First-principles data

Compound	Space group	System	Method	Remark	Result
zinc blende SiGe	-	P_Ge–Fᵢ center, an ordered alloy, charge 0, C3v symmetry, local vibrational mode: the highest of 5, mainly a stretch of Si-F	r2SCAN meta-GGA	-	kinetic energy distribution (KED) fraction for the F atom in the defect 0.62; mode KE fraction on one Si (1.76 Å from defect F) 0.27; vibration angle of the defect's F atom from a ⟨111⟩ direction 0 deg
inward diffusion of C at the Si-terminated MnP-structured RhSi(011) surface	-	axes b < a < c, 1.3 C atoms/nm², from its most stable site up to 2.15 Å deep to that 2.15 to 4.3 Å deep	rev-vdW-DF2 + harmonic transition-state theory	not checked against measurements	log₁₀[k(200 °C)/s⁻¹] 1.2; log₁₀[k(300 °C)/s⁻¹] 3.4; log₁₀[k(400 °C)/s⁻¹] 4.9
amorphous In-Zn oxide (In:Zn = 2:1)	-	O atom (bonded to 3 In and 1 Zn; 3.46 Å from the defect) at interstitial H (charge +1; as a hydroxyl; nearest metals Zn at 2.3 Å, In at 2.6 Å, In at 2.7 Å, In at 2.7 Å and In at 2.8 Å)	HSE06 on r²SCAN geometries	such values missed their lab check; a learned potential made the glass; the structure isn't a minimum in HSE06; the sign means little, as η is near 1	¹⁷O quadrupole coupling constant (C_Q) -1.53 MHz
baddeleyite (ZrO₂)	-	Ca_Zr–Ge_Zr center, net charge -2 e	r2SCAN meta-GGA	such values missed their lab check	initial-state ΔBE(O 1s) vs. defect-free crystal (single atom at r = 4.3 Å from defect center) -0.73 eV
amorphous In-Zn oxide (In:Zn = 1:1)	-	Zn atom (bonded to 4 O at 1.85 to 1.99 Å), defect-free, quenched sample 5	r2SCAN meta-GGA	such values missed their lab check; a learned potential made the glass	⁶⁷Zn quadrupolar coupling constant C_Q -22.9 MHz; EFG asymmetry parameter η 0.77
β-Ga₂O₃	No. 12	Zr_Ga–V_Ga center, 4-fold O-coordinated Ga site (mean distance 1.84 Å) and 4-fold O-coordinated Ga site (mean distance 1.84 Å), total magnetic moment 2 μB for q = 0 and 1 μB for q = -1	DD-r²SCAN	it has rearranged away from the named sites; one charge is never the lowest (negative U); such values missed their lab check	photon energy of vertical emission on electron capture at charge 0, if radiative 1.40 eV; vertical excitation energy from the defect level to the CBM, initial charge state -1 4.18 eV
In-Ga-O in the amorphous phase (In:Ga at. ratio 1:5)	-	O atom (neighbours Ga at 1.90 Å (which has 4 O), Ga at 1.97 Å (3 O), In at 2.12 Å (6 O); 2.34 Å from the defect) at an O vacancy with one H 2.9 Å away (charge -1; as H on metal; the missing O was bonded to 4 Ga; the metals nearest to the vacant site are Ga at 1.4 Å, Ga at 1.5 Å, Ga at 2.4 Å, Ga at 3.5 Å and Ga at 3.8 Å)	LAK on r²SCAN geometries	such values missed their lab check; a learned potential made the glass; metals trap two of the electrons, and in HSE06 such forms are almost never as stable as charge +1	¹⁷O quadrupole coupling constant (C_Q) 6.15 MHz; EFG asymmetry parameter η 0.53
monoclinic HfO₂	-	Sn_Hf–Oᵢ center, charge +1, spin 1/2, about C1 symmetry, nucleus: O with 3 Hf at 2.07 to 2.13 Å and 1 O at 2.18 Å, 2.18 Å from the atom with the most spin	DD-PBE0 on HSE06 geometries	-	isotropic hyperfine interaction with the oxygen-17 nucleus -33.6 MHz; A_dip(¹⁷O) (A∥ = A_iso + 2A_dip) -35.7 MHz; ¹⁷O quadrupolar coupling constant CQ -2.28 MHz; integrated spin magnetization in the atom's Voronoi volume 0.210 electrons
*IrCl₃ → *IrCl₂ + *Cl on Ir(111) predosed with boron to 21.3 atoms nm⁻²	-	1.03 nm² of surface per periodic cell	harmonic transition-state theory on rev-vdW-DF2	this method missed its lab check on clean surfaces' barriers; the barrier may be too high, as the path starts above the reactants' lowest state; the saddle has no imaginary mode on a rigid slab; the surface itself rearranges; the search may have missed a lower arrangement of the layer; may be too fast, as any rise to the separated fragments isn't counted	log10 of the reactive sticking coefficient at 300 °C 0.0
interstitial H in amorphous In-Ga-Sn oxide (In:Ga:Sn = 4:1:1)	-	charge -1, with H bonded to Sn at 1.72 Å, In at 2.41 Å, and 2.48 Å from the nearest O	r2SCAN meta-GGA	a learned potential made the glass; this method's wavenumbers just missed their lab check	highest hydrogen mode frequency, harmonic 1788 cm^-1; Bader charge of H -0.37 e
cubic Y₂O₃	-	point defect Ni_Y, charge 0, spin 1/2, on the Y site with 6 O at a mean 2.28 Å, about Ci symmetry, nucleus: Y with 6 O at 2.24 to 2.33 Å, 3.96 Å from the atom with the most spin, mean of 2 alike	PBEsol on HSE06 geometries	hardly checked against measurements for such a metal; the isotropic part lacks core polarization	isotropic part of the ⁸⁹Y hyperfine tensor -0.02 MHz; Y-89 axial HFCC b (A∥ = a_iso + 2b) 0.03 MHz
breaking of the Si-N bond in a cluster model of SiCN, SiF₃-N(CH₃)₂, on reaction with HF₂⁻ in the aqueous phase	-	3 additional explicit water molecules, 1 M etchant, associative mechanism	PBE0-D3(BJ)/SMD//B3LYP-D4	this method missed its lab check	Gibbs energy of the third reaction intermediate (adduct) minus the summed Gibbs energies of the individual reactants at 25 °C -96.6 kJ/mol; relative Gibbs energy of TS4 (Si-N bond breaking, 25 °C, separated reactants set to zero) -40.4 kJ/mol; G(product complex) − G(separated reactants) at 25 °C -111.8 kJ/mol
wurtzite GaN	P63mc	interstitial B, charge +1, no free-carrier scattering, 1e20 defects/cm³, averaged over directions	PBEsol (partly with r²SCAN force constants) + T-matrix and Boltzmann transport	the same calculation in r2SCAN missed its lab check on dopants that give free carriers; the defect's scattering is probably a little low	loss of lattice thermal conductivity (LTC) at room temperature 51 %; increase in inverse thermal conductivity at room temperature 4.6 m K/kW
free-standing (001) slab of antipolar orthorhombic (Pbca) HfO₂ with 6 cation layers	-	indexed on a 10.0 × 5.2 × 5.0 Å cell, bare, doped with 1 Al for Hf and 1 interstitial H per 52 Å² cell, dopants in the middle layers	one-shot HSE06 on r²SCAN+rVV10 orbitals and geometries	not checked against measurements	energy of solution of aluminum from corundum and H₂O, forming monoclinic HfO₂ 1.161 eV per Al
hydroxylated (101) face of α-cristobalite SiO₂ with 4.9 OH nm⁻² present as single silanols	-	band of the bend of OH bonded to Si (mixed with the Si-O stretch of OH bonded to Si; the lower in wavenumber of 2 such; 3 modes per cell) at the reacting site after the step O-H* + Hf(OiPr)4 → O-Hf(OiPr)3* + iPrOH, cell covering 1.6 square nanometres	r²SCAN+rVV10	such values missed their lab check in r2SCAN+rVV10; the product may have lower forms	intensity-weighted band centre (harmonic) 882 cm^-1
CdSe	No. 186	P_Se at the (0001) I2 stacking fault, net charge -1 e	HSE06 on r²SCAN geometries (VASP)	not checked against measurements; uncertain by about 0.01 eV from the potential step across the fault	dopant segregation energy at the site closest to the fault plane, taken from the side of the polar fault with the lower dopant energy, negative values meaning segregation is favored 0.016 eV; dopant segregation energy at the most favorable site near the fault, taken from the side of the polar fault with the lower dopant energy, negative values meaning segregation is favored -0.002 eV
zinc-blende AlP	F-43m	N on P's site, neutral	HSE06 (partly with r²SCAN force constants) + T-matrix	not checked against measurements	frequency of the lowest phonon-scattering resonance, sharp or broad, determined from scattering phase shifts 6.5 THz
MoF5 adsorbed on Mo(110) precovered with 3.6 C2H5 per nm²	-	1.12 nm² cell	RPBE//rev-vdW-DF2	the same calculation in rev-vdW-DF2 missed its lab check on clean surfaces; it may split as it lands	adsorbate binding energy (negative = attractive) -2.34 eV
Nb-on-Hf substitutional defect near the amorphous HfO₂/amorphous SiO₂ heterointerface	-	d = 0.2 Å from interface 2 into a-HfO₂, local coordination 7 × O	HSE06 hybrid DFT	one site in one model; a metastable level; includes a wider rearrangement of the stack; not converged with the cell's size; this method missed its lab check; includes rebonding	vertical transition level relative to the a-HfO₂ valence band maximum, q = -3 → -2 3.04 eV; lattice relaxation energy following the vertical -3 → -2 transition 1.05 eV; mass-weighted displacement ΔQ between charge states -2 and -3 23.0 amu^½ Å
elementary step *SiH₂I₂ → *SiH₂I + *I on Si-terminated C54-TiSi₂(111) in the presence of 1.7 preadsorbed C₆H₆ per nm²	-	1.82 nm² of surface per periodic cell	r²SCAN+rVV10//rev-vdW-DF2	the same calculation in rev-vdW-DF2 missed its lab check on clean surfaces' barriers; the saddle has no imaginary mode on a rigid slab; the clean surface was searched harder than the layer; the clean surface's value is doubtful; the clean surface's cell may differ in width	ΔETS relative to the clean surface (gas-phase reference for both) -1.06 eV
wurtzite AlN	-	Mg_Al–V_Al center, charge 0, spin 1, about Cs symmetry, nucleus: Mg with 4 N at 2.01 to 2.06 Å, part of the defect, 3.11 Å from the atom with the most spin	r²SCAN on HSE06 geometries	the ground state is unsure; may be spin-contaminated	²⁵Mg NQCC 5.85 MHz; integrated spin magnetization in the atom's Voronoi volume -0.001 electrons
single interstitial V atom in a-Ru₄₆W₂₈N₂₆	-	largest-void insertion with ionic relaxation, mean of the per-site values	PBEsol on r²SCAN geometries	not checked against measurements; a learned potential made the glass; the glass settled further at some sites	solution energy with bulk vanadium as the reference state -1.05 eV
a-InGaZnO (In:Ga:Zn = 3:1:1)	-	Zn atom (bonded to 4 O; 3.42 Å from the defect) at interstitial H (charge -1; as H on metal; nearest metals In at 1.9 Å, In at 2.2 Å, Ga at 2.8 Å, Zn at 2.9 Å and In at 2.9 Å)	LAK on r²SCAN geometries	such values missed their lab check; a learned potential made the glass; usually not the lowest form at this charge	⁶⁷Zn quadrupolar coupling constant C_Q -17.7 MHz
first intermediate in the aqueous oxidation of the Si-Ge bond of Si(OH)3-GeH3 (a cluster model of SiGe) by H2O2 with F⁻	-	3 further explicit waters, etchant at 1 mol/L, its parts already together, multistep oxidation; at this point: adduct	B3LYP-D4/C-PCM	-	length of the Si–Ge bond to the leaving group 2.407 angstrom; length of the new Si-F bond 1.776 angstrom; angle θ between the newly formed bond and the bond to the leaving group (LG) 85 deg
the aqueous cleavage of the Ge-N bond of GeF3-NH2 (a cluster model of the oxidised surface of a nitride of Ge) by HF with H3O⁺	-	3 further explicit waters, etchant at 1 mol/L, its parts already together, associative path	LC-ωPBE-D3(BJ)/SMD//B3LYP-D4	this method missed its lab check	G(TS4) − G(separated reactants) for Ge–N cleavage with H transfer at 25 °C 17.5 kJ/mol; G(product complex) − G(separated reactants) at 25 °C -111.5 kJ/mol
pristine (110) surface of rutile TiO₂	-	ordered monolayer of the phosphonic acid C12H11O3P (R-PO(OH)2 → RPO3H* + H*, R = biphenyl-4-yl, H* on a surface anion)	rev-vdW-DF2	this kind of calculation missed its lab check; sensitive to the slab's thickness; at one density or more, not every molecule is bonded to the surface; at one density or more, protons moved, so the layer isn't quite the equation's product	molecular areal density of lowest energy per molecule (candidates 2.61, 3.49 and 5.23) 2.61 molecules/nm²
CH3 adsorbed on Al/Cu-terminated θ-CuAl2(101)	-	-	r²SCAN+rVV10//rev-vdW-DF2	the same calculation in rev-vdW-DF2 missed its lab check	adsorbate binding energy (negative = attractive) -2.18 eV; ΔEf [CH₄(g)/H₂(g) reference] 0.17 eV
In-Zn-O in the amorphous phase (In:Zn at. ratio 5:1)	-	O atom (bonded to 3 In and 1 Zn at 1.94 to 2.52 Å), defect-free quenched configuration #6	HSE06 on r²SCAN geometries	such values missed their lab check; a learned potential made the glass	¹⁷O quadrupole coupling constant (C_Q) 2.17 MHz
HfZrO₄	No. 7	C_O–La_Hf center, polar orthorhombic phase, Hf and Zr in alternate (001) planes, charge +1, at a 4-fold site of O, C1 symmetry, atom: the defect's C, with 2 O, 2 Zr, 1 Hf and 1 La as neighbours	r2SCAN meta-GGA	-	highest local vibrational mode (LVM) frequency with only this atom allowed to move 780 cm^-1; middle principal Einstein frequency of the atom with the rest of the lattice held fixed 657 cm^-1; Einstein-oscillator wavenumber ν̃_E for one atom vibrating along its axis of smallest force constant in an otherwise rigid lattice 549 cm^-1
Cu₂Al₃	No. 164	freestanding 1.22-nm-diameter nanowire oriented along the [0001] direction, 40 atoms/cell, cell formula Al₂₄Cu₁₆, 300 K, I ∥ wire axis	RPBE on rescaled r²SCAN geometries	not checked against measurements	ballistic Landauer conductance 7.10 G₀; Sharvin conductance per unit area 0.455 ×10¹⁵ S/m²; ballistic conductance per unit area normalised by its bulk value 0.741; bulk-normalized conductivity (CRTA, same τ as bulk) 0.351
bare Ru(0001)	-	one impact of a neutral 75 eV Ar atom, incident along the normal, aimed at a point 0.1 Å from the middle of the widest gap between the top atoms, on a line that passes 1.46 Å from Ru at the top and 1.58 Å from Ru at the top, slab at 0 K, depths below the host's highest atom, negative above it	r²SCAN molecular dynamics	one trajectory, not a mean	potential energy gain after 0.7 fs -0.03 eV; potential energy gain after 4.1 fs 0.01 eV; potential energy gain after 7.5 fs 0.35 eV; potential energy gain after 10.9 fs 1.78 eV; potential energy gain after 14.4 fs 6.75 eV; potential energy gain after 18.2 fs 20.63 eV
hydroxylated α-Al₂O₃(0001) slab carrying 15.3 bridging OH groups per square nanometer of surface	-	C atom (in C8H17Cu2N2; bonded to 2 N and C) of the adsorbed product of the step O-H* + [Cu(iPr-amd)]2 → O-Cu2(iPr-amd)* + HiPr-amd (iPr-amd = N,N'-diisopropylacetamidinato), adsorbed at an areal density of 0.73/nm²	PBEsol ΔSCF on r²SCAN+rVV10 geometries	not checked against measurements; the product may have lower forms; less sure, as electrons probably drifted into a level that the hole pulls down	core-level C 1s binding-energy shift (relative to C bonded to 2 N and C in gaseous [Cu(iPr-amd)]2) -0.70 eV